Calculated properties

Co2FeMnP2 (011) surface (Pmc21) by DFT-r2SCAN => surface formation energy 1.8 J/m²
Al4C6Hf3 (0001) surface (R-3m) by DFT-r2SCAN => surface formation energy 1.2 J/m²
AgCaP (10-11) surface (P63/mmc) by DFT-r2SCAN => surface formation energy 0.9 J/m²
La3Ti2N6 (I4/mmm), (001) surface by DFT-r2SCAN => surface formation energy 1.1 J/m²